Simulation summary

- Sn2GeSeTe2 (11-20) surface [P3m1], 4.3 Å thick layer: GGA-PBEsol electron affinity 3.90 eV
- orthorhombic MgGeN2 (100) surface, 8.2 Å thick layer: GGA-PBE electron affinity 3.46 eV
- InGaAl2N4 (100) surface [I-4], 11.3 Å thick layer: GGA-PBEsol electron affinity 4.46 eV
- HAlO2 (001) surface [Pa-3], 4.8 Å thick layer: GGA-PBE electron affinity 2.42 eV
- MgO2 [R-3m], (11-20) surface, 6.3 Å film: GGA-PBEsol electron affinity 2.38 eV
- Al4PAs2Sb (11-20) surface [P3m1], 10.2 Å thick layer: r²SCAN+D3(BJ) electron affinity 3.81 eV
- BiInSe2Te [R3m], sheet, 1 layer: r²SCAN+D4 electron affinity 4.82 eV
- zincblende TiC (110) surface, 6.7 Å thick layer: GGA-PBE electron affinity 3.40 eV
- Mg3Br5Cl, 2D sheet: PW91 electron affinity 2.63 eV
- LaErO3 (11-20) surface [P3m1], 3.8 Å thick layer: GGA-PBE electron affinity 3.15 eV
- cubic BaCl2 (111) surface [Fm-3m], 16.7 Å thick layer: r²SCAN electron affinity 1.36 eV
- Sb4Se3Te3 [C2/m], 2D sheet, 2-layer stack: LDA electron affinity 4.91 eV
- Ga2TeSe [R3m], 2D sheet, 3-layer stack: vdW-DF2 (remark: doubtful) electron affinity 3.87 eV
- Si2N2O, film with its surfaces parallel to the (010) planes, thickness of about 8 Å, with substitution of the outermost N by Sb: GGA-PBEsol electron affinity 2.83 eV
- BAs [P63/mmc], sheet, 2 layers: HSE electron affinity 4.62 eV
- stishovite (SiO2) [P4_2/mnm], (110)-oriented surface, 14.8 Å thick layer: rVV10 electron affinity 4.21 eV; vs measured: SiO2 (phase not stated): electron affinity = 0.9 eV